Computed values

PET-OMat-S (machine-learned potential) predicts that Ag2ZnPbS4 (space group I-4) (-1.5% biaxial strain in the (001) plane, other dimensions held) (remark: without LO-TO splitting) has a maximum zone-center phonon frequency (no LO-TO splitting) of 290 cm^-1.